Calculated properties

* CdMg₃S₄ [No. 160], at p = 0.5 GPa: DFT (PBEsol) (remark: without LO-TO splitting) highest Γ-point phonon frequency 393 cm-1
* InSc₅ [No. 189]: DFT (PBEsol) (remark: without LO-TO splitting) highest Γ-point phonon frequency 225 cm-1
* Cl₆CsInTl₂ [No. 146], cell parameters taken from CsK₂InCl₆: PET-OMat-S (machine-learned potential) (remark: without LO-TO splitting) highest Γ-point phonon frequency 249 cm-1
* D022 Ni₃Ta, (001) plane strained biaxially by -3.6%: EAM (force field) (remark: without LO-TO splitting) highest Γ-point phonon frequency 304 cm-1
* dicobalt carbide [No. 58], -2.4% strain applied along the [100] axis: HSE06 hybrid DFT (remark: without LO-TO splitting) highest Γ-point phonon frequency 686 cm-1
* AgNiZn₂ [No. 123]: SOGGA (remark: without LO-TO splitting) highest Γ-point phonon frequency 230 cm-1
* AlGaSe₂ [No. 187], cell parameters taken from GaAlTe₂: DFT-LDA (remark: without LO-TO splitting) highest Γ-point phonon frequency 416 cm-1
* Ti2CuAg3 [P-6m2]: DFT (PBEsol) (remark: without LO-TO splitting) highest Γ-point phonon frequency 229 cm-1
* lutetium pyrogermanate [No. 12]: HSE06 hybrid DFT (remark: without LO-TO splitting) highest Γ-point phonon frequency 994 cm-1
* B4Al3Sb4As3 [R3m]: MACE-MPA-0 (machine-learned potential) (remark: without LO-TO splitting) highest Γ-point phonon frequency 483 cm-1
* Al₂Se₅ [No. 12], -1% strain applied along the [010] axis: HSE06+D3(BJ) (remark: without LO-TO splitting) highest Γ-point phonon frequency 472 cm-1
* CGaNbTi [No. 186]: DFT (PBEsol) (remark: without LO-TO splitting) highest Γ-point phonon frequency 662 cm-1